Computed values

hydrogenated amorphous SiCN with 39 atomic percent hydrogen (simulated as Si36N22C28H54), reaction Si-CH3 + H2 → Si-H + CH4 of one molecule with one Si-CH3 bond, single site chosen for a low-energy transition state: bond length 1.86 Å, Si under attack with 3 N and 1 C neighbors, departing C with 3 H and 1 Si neighbors and angles to the bond of 109°, 112° and 113° | PBE0-D3(BJ) on r2SCAN+rVV10 geometries (remark: not checked against measurements; the glass is a bond-switching model) | energy of the molecule beside the bond before it reacts (relative to the free gas and the empty glass) -0.12 eV